DFT results

Ca<sub>2</sub>As<sub>3</sub>PN<sub>8</sub> in P1, No. 1 / LDA (remark: doubtful: it includes the strain energy of another functional's geometry) / energy of mixing from CaP2N4 and CaAs2N4 in the Cc structure: 13.66 meV/atom